Simulation summary

AuRb₃K₂O₂Te (Pmm2); MACE-MPA-0 (machine-learned potential); Voigt–Reuss–Hill shear modulus: 11.22 GPa; Young's modulus E in the Hill approximation: 28.94 GPa; ω_max(Γ) of the simulation cell: 528.4 cm-1; mixing energy relative to K₅AuO₂Te and Rb₅AuO₂Te in the P4/mmm structure: 6.266 meV atom⁻¹; VRH Poisson's ratio: 0.290; aggregate compressional wave velocity VP: 3.128 km s⁻¹
ordered AgCl₀.₅I₀.₅ (I4̄2d); PET-OMAD-S (machine-learned potential); Voigt–Reuss–Hill shear modulus: 3.91 GPa; Young's modulus E in the Hill approximation: 11.30 GPa; elastic constant C11: 36.55 GPa; elastic constant C12: 32.68 GPa; elastic constant C13: 34.03 GPa; elastic constant C33: 39.20 GPa
InAuNi₂ (P6mm); PET-OMat-S (machine-learned potential); Voigt–Reuss–Hill shear modulus: 38.36 GPa; Young's modulus E in the Hill approximation: 103.0 GPa; elastic constant C11: 149.1 GPa; elastic constant C12: 81.37 GPa; elastic constant C13: 80.55 GPa; elastic constant C33: 209.4 GPa
RuNi₃W (Cm); PET-OMat-S (machine-learned potential); Voigt–Reuss–Hill shear modulus: 96.14 GPa; Young's modulus E in the Hill approximation: 254.5 GPa; ω_max(Γ) of the simulation cell: 241.4 cm-1; mixing energy relative to WNi₄ and WRu₄ in the I4/m structure: 45.92 meV atom⁻¹; VRH Poisson's ratio: 0.324; aggregate compressional wave velocity VP: 5.470 km s⁻¹
MgCa₂BaSi₂O₈ (P3̄); PBEsol; Voigt–Reuss–Hill shear modulus: 62.77 GPa; Young's modulus E in the Hill approximation: 158.5 GPa; elastic constant C11: 189.4 GPa; elastic constant C12: 87.14 GPa; elastic constant C13: 50.24 GPa; elastic constant C33: 246.8 GPa
ordered Mg₀.₅Cd₁.₅Sc₃Ag (I4mm); MACE-MPA-0 (machine-learned potential); Voigt–Reuss–Hill shear modulus: 31.34 GPa; Young's modulus E in the Hill approximation: 80.60 GPa; ω_max(Γ) of the simulation cell: 228.7 cm-1; mixing energy relative to Mg₂Sc₃Ag and Cd₂Sc₃Ag in the P4/mmm structure: -2.414 meV atom⁻¹; VRH Poisson's ratio: 0.286; aggregate compressional wave velocity VP: 4.402 km s⁻¹
Au₂Pd₆Pt (C2/m); MACE-MPA-0 (machine-learned potential); Voigt–Reuss–Hill shear modulus: 46.05 GPa; Young's modulus E in the Hill approximation: 125.7 GPa; VRH Poisson's ratio: 0.365; aggregate compressional wave velocity VP: 3.916 km s⁻¹; transverse acoustic velocity vT in polycrystalline form: 1.806 km s⁻¹; Debye temperature from elastic constants: 240.2 K
VNbO₅ (Pmn2₁); PBEsol; Voigt–Reuss–Hill shear modulus: 44.90 GPa; Young's modulus E in the Hill approximation: 120.5 GPa; VRH Poisson's ratio: 0.342
AcBaO₂I (I4mm); r2SCAN; Voigt–Reuss–Hill shear modulus: 18.51 GPa; Young's modulus E in the Hill approximation: 47.20 GPa; elastic constant C11: 86.63 GPa; elastic constant C12: 26.90 GPa; elastic constant C13: 18.25 GPa; elastic constant C33: 39.78 GPa
NiBeMg₅O₈ (Immm); PBEsol; Voigt–Reuss–Hill shear modulus: 100.2 GPa; Young's modulus E in the Hill approximation: 246.2 GPa; ω_max(Γ) of the simulation cell: 632.9 cm-1; VRH Poisson's ratio: 0.229; aggregate compressional wave velocity VP: 8.631 km s⁻¹; transverse acoustic velocity vT in polycrystalline form: 5.120 km s⁻¹
MoTa₅ (P4/mmm); PET-OMat-S (machine-learned potential); Voigt–Reuss–Hill shear modulus: 42.34 GPa; Young's modulus E in the Hill approximation: 118.5 GPa; elastic constant C11: 263.5 GPa; elastic constant C12: 168.1 GPa; elastic constant C13: 162.1 GPa; elastic constant C33: 255.2 GPa
Al₈PtCu₃Ti₄ (I4/mmm); MACE-MPA-0 (machine-learned potential) (remark: doubtful: it relaxed to a cell whose proportions differ from the given one's by over 8%); Voigt–Reuss–Hill shear modulus: 65.12 GPa; Young's modulus E in the Hill approximation: 168.1 GPa; ω_max(Γ) of the simulation cell: 309.5 cm-1; mixing energy relative to TiCuAl₂ and TiPtAl₂ in the P4/mmm structure: -15.30 meV atom⁻¹; VRH Poisson's ratio: 0.290; aggregate compressional wave velocity VP: 6.283 km s⁻¹
Bi₂AcLi₃ (P3̄m1); PET-MAD-S 1.6 (machine-learned potential); Voigt–Reuss–Hill shear modulus: 21.58 GPa; Young's modulus E in the Hill approximation: 52.43 GPa; elastic constant C11: 63.54 GPa; elastic constant C12: 9.11 GPa; elastic constant C13: 15.08 GPa; elastic constant C33: 71.16 GPa
BiLa₂SbO₄Te₂ (Amm2); MACE-MPA-0 (machine-learned potential); Voigt–Reuss–Hill shear modulus: 15.56 GPa; Young's modulus E in the Hill approximation: 43.21 GPa; ω_max(Γ) of the simulation cell: 472.8 cm-1; mixing energy relative to LaBiO₂Te and LaSbO₂Te in the I4mm structure: -9.063 meV atom⁻¹; VRH Poisson's ratio: 0.388; aggregate compressional wave velocity VP: 3.409 km s⁻¹
L12 Fe3Al (Pm-3m); SevenNet-l3i5 (machine-learned potential); Voigt–Reuss–Hill shear modulus: 68.05 GPa; Young's modulus E in the Hill approximation: 182.3 GPa; elastic constant C11: 244.7 GPa; elastic constant C12: 161.7 GPa; elastic constant C44: 94.81 GPa; VRH Poisson's ratio: 0.340 [experiment: Fe3Al (Fm-3m): Young's modulus = 140 GPa]
CoBa₂N₂ (C2/m); MACE-MPA-0 (machine-learned potential); Voigt–Reuss–Hill shear modulus: 13.15 GPa; Young's modulus E in the Hill approximation: 34.79 GPa; VRH Poisson's ratio: 0.323; aggregate compressional wave velocity VP: 3.011 km s⁻¹; transverse acoustic velocity vT in polycrystalline form: 1.539 km s⁻¹; Debye temperature from elastic constants: 184.2 K
ordered Y₂CoNi₃Si₀.₅Ge₃.₅ (I4̄2m); PET-OMat-S (machine-learned potential); Voigt–Reuss–Hill shear modulus: 48.99 GPa; Young's modulus E in the Hill approximation: 129.7 GPa; ω_max(Γ) of the simulation cell: 324.5 cm-1; mixing energy relative to Y₂CoNi₃Ge₄ and Y₂CoNi₃Si₄ in the P4̄m2 structure: 2.534 meV atom⁻¹; VRH Poisson's ratio: 0.323; aggregate compressional wave velocity VP: 5.123 km s⁻¹
In₂Se₅ (C2/m); SevenNet-l3i5+D3(BJ) (machine-learned potential); Voigt–Reuss–Hill shear modulus: 9.14 GPa; Young's modulus E in the Hill approximation: 23.83 GPa; VRH Poisson's ratio: 0.304
ordered AuIn₀.₅Al₀.₅Te₂ (I4̄2m); PBEsol; Voigt–Reuss–Hill shear modulus: 16.37 GPa; Young's modulus E in the Hill approximation: 44.53 GPa; elastic constant C11: 66.26 GPa; elastic constant C12: 46.56 GPa; elastic constant C13: 46.63 GPa; elastic constant C33: 65.95 GPa
NiCo₇Ti (Imm2); SevenNet-0 (machine-learned potential); Voigt–Reuss–Hill shear modulus: 64.48 GPa; Young's modulus E in the Hill approximation: 167.7 GPa; ω_max(Γ) of the simulation cell: 250.5 cm-1; mixing energy relative to TiNi₈ and TiCo₈ in the I4/mmm structure: 13.62 meV atom⁻¹; VRH Poisson's ratio: 0.300; aggregate compressional wave velocity VP: 5.119 km s⁻¹
dizirconium carbide (Zr₂C) (P3̄m1); MACE-MPA-0 (machine-learned potential); Voigt–Reuss–Hill shear modulus: 58.88 GPa; Young's modulus E in the Hill approximation: 150.5 GPa; elastic constant C11: 248.5 GPa; elastic constant C12: 62.07 GPa; elastic constant C13: 59.64 GPa; elastic constant C33: 173.4 GPa
Zn₄Ba₃Ge₂ (C2/m); PET-MAD-S 1.6 (machine-learned potential); Voigt–Reuss–Hill shear modulus: 22.98 GPa; Young's modulus E in the Hill approximation: 57.42 GPa; VRH Poisson's ratio: 0.249; aggregate compressional wave velocity VP: 3.557 km s⁻¹; transverse acoustic velocity vT in polycrystalline form: 2.056 km s⁻¹; Debye temperature from elastic constants: 224.3 K
tetragonal zirconia; r2SCAN (remark: doubtful: two programs disagree under PBEsol); Voigt–Reuss–Hill shear modulus: 73.46 GPa; Young's modulus E in the Hill approximation: 195.3 GPa; VRH Poisson's ratio: 0.329; aggregate compressional wave velocity VP: 6.914 km s⁻¹; transverse acoustic velocity vT in polycrystalline form: 3.490 km s⁻¹; Debye temperature from elastic constants: 519.0 K [experiment: Young's modulus = 200 GPa (tetragonal (Y-TZP), ceramic, yttria-stabilised), Poisson's ratio = 0.31 (tetragonal, TZP ceramic); ZrO2 (baddeleyite, P21/c): shear modulus = 97 GPa; ZrO2 (phase not stated): longitudinal speed of sound = 7020 m/s (ceramic, sample density 5.70 g/cm3), transverse speed of sound = 3660 m/s, or 3.66 km/s (ceramic, sample density 5.70 g/cm3)]
Sn₃Ge₂Si₇ (Cm); PET-MAD-S 1.6 (machine-learned potential); Voigt–Reuss–Hill shear modulus: 39.83 GPa; Young's modulus E in the Hill approximation: 100.1 GPa; VRH Poisson's ratio: 0.257; empirically estimated Vickers hardness: 6.014 GPa
MgCaP (I4/mmm); MACE-MPA-0 (machine-learned potential); Voigt–Reuss–Hill shear modulus: 40.23 GPa; Young's modulus E in the Hill approximation: 95.82 GPa; elastic constant C11: 97.62 GPa; elastic constant C12: 35.34 GPa; elastic constant C13: 21.16 GPa; elastic constant C33: 114.4 GPa
Ge₃Si₆C (R3m); SevenNet-l3i5 (machine-learned potential); Voigt–Reuss–Hill shear modulus: 37.84 GPa; Young's modulus E in the Hill approximation: 98.56 GPa; elastic constant C11: 119.4 GPa; elastic constant C12: 54.32 GPa; elastic constant C13: 58.08 GPa; elastic constant C33: 182.7 GPa
Lu₃Te₂SeH₃ (R32); vdW-DF-cx; Voigt–Reuss–Hill shear modulus: 61.88 GPa; Young's modulus E in the Hill approximation: 148.4 GPa; ω_max(Γ) of the simulation cell: 1042 cm-1; VRH Poisson's ratio: 0.199; aggregate compressional wave velocity VP: 4.215 km s⁻¹; transverse acoustic velocity vT in polycrystalline form: 2.584 km s⁻¹
BiLaK₂Se₄ (P2/m); PBEsol; Voigt–Reuss–Hill shear modulus: 20.11 GPa; Young's modulus E in the Hill approximation: 50.66 GPa; ω_max(Γ) of the simulation cell: 167.6 cm-1; VRH Poisson's ratio: 0.259; aggregate compressional wave velocity VP: 3.507 km s⁻¹; transverse acoustic velocity vT in polycrystalline form: 1.999 km s⁻¹
PtPd₇Co (Imm2); PET-OMat-S (machine-learned potential); Voigt–Reuss–Hill shear modulus: 54.62 GPa; Young's modulus E in the Hill approximation: 147.8 GPa; ω_max(Γ) of the simulation cell: 203.2 cm-1; VRH Poisson's ratio: 0.353; aggregate compressional wave velocity VP: 4.411 km s⁻¹; transverse acoustic velocity vT in polycrystalline form: 2.102 km s⁻¹
AgCu₃Ni₆Ca₂ (Imm2); PET-OMat-S (machine-learned potential); Voigt–Reuss–Hill shear modulus: 54.54 GPa; Young's modulus E in the Hill approximation: 140.6 GPa; ω_max(Γ) of the simulation cell: 288.1 cm-1; mixing energy relative to CaNi₃Cu₂ and CaNi₃Ag₂ in the P6/mmm structure: 9.462 meV atom⁻¹; VRH Poisson's ratio: 0.289; aggregate compressional wave velocity VP: 5.163 km s⁻¹
NiCoLaP₂ (I4̄m2); PET-OMat-S (machine-learned potential); Voigt–Reuss–Hill shear modulus: 41.57 GPa; Young's modulus E in the Hill approximation: 110.7 GPa; elastic constant C11: 210.5 GPa; elastic constant C12: 58.39 GPa; elastic constant C13: 90.77 GPa; elastic constant C33: 113.6 GPa
NiNb₂Si₂ (C2/m); MACE-MPA-0 (machine-learned potential); Voigt–Reuss–Hill shear modulus: 129.0 GPa; Young's modulus E in the Hill approximation: 323.1 GPa; VRH Poisson's ratio: 0.252; aggregate compressional wave velocity VP: 7.441 km s⁻¹; transverse acoustic velocity vT in polycrystalline form: 4.284 km s⁻¹; Debye temperature from elastic constants: 584.9 K